Calculated properties

compound  symmetry  method  formation energy per atom [eV/atom]
AgIr7  Fm-3m  BEEF-vdW  0.2
Pt2Fe3  P-3m1  PBEsol  0.2